layered hexagonal AlN, under 10 GPa by PBEsol+D3(BJ) -> Hill-averaged shear modulus GH 129.2 GPa, aggregate Young's modulus Y (VRH) 333.0 GPa, enthalpy relative to the wurtzite phase 33.40 meV per atom; vs expt.: AlN (P63mc) at ambient pressure: shear modulus = 131 GPa (ceramic, average over several tests, plate impact tests); AlN (hexagonal, P63mc) at ambient pressure: Young's modulus = 350 GPa (ceramic)
Zn2PbBi [Pm, monoclinic] by DFT (PBE) -> lattice parameter a 4.329 Å, cell length b 4.237 Å, unit-cell parameter c 5.721 Å, theoretical density 9.289 g/cc, mean nearest-neighbor separation 2.834 Å, ∠(a, c) of the conventional cell 111.3 deg
WS3 [Pm-3m, cubic] by MACE-MPA-0 (machine-learned potential) (remark: doubtful: it includes the strain energy of another functional's geometry) -> energy difference ΔE with respect to the P4/ncc phase 197.0 meV per atom
Ge9Si [I-4m2, tetragonal] by DFT (PBEsol) -> calculated Eg (direct) 0.230 eV
Eu6Pt13Ga4 [Im-3m] by PBE+U -> total magnetic moment per atom 1.83 μB per atom
AgInBi2 [C2/m, monoclinic], constrained to the AgInSn2 lattice by r2SCAN meta-GGA -> calculated E_gap 0.00 eV
Ag5PS4I2 [Amm2, orthorhombic], biaxially strained by +2% in the (001) plane by DFT (PBEsol) -> cell volume per atom 23.1 Å^3/atom
SnSi5C6 [P3m1, trigonal] by GFN1-xTB (tight binding) -> average electron effective mass 0.83 m₀
Ta2Nb2Mo2C3 [C2/m, monoclinic] by DFT (PBE) -> density of states within about 0.2 eV of the Fermi energy 0.372 states/eV per atom
6H-SiC by DFT-LDA -> E_form -0.28 eV atom⁻¹; vs expt.: formation enthalpy = -65.2 kJ/mol (6H, 298 K)
WC [P63/mmc, hexagonal] by MS2 -> density of states within about 0.2 eV of the Fermi energy 0.268 states/eV per atom
Li4Ag2ZnGe [R3m, rhombohedral] by SevenNet-0 (machine-learned potential) -> min. optical phonon freq. at Γ (imag. as negative) 51.64 cm-1